monoclinic Ag2AlGaTe4 in Pc, monoclinic by PET-OMat-S (machine-learned potential) => polycrystalline shear wave velocity 1.562 km/s, Debye temperature from elastic wave velocities 164.6 K
rhombohedral Ta2VN3 in R32, rhombohedral by DFT-r2SCAN => polycrystalline shear wave velocity 4.480 km/s, Debye temperature from elastic wave velocities 682.5 K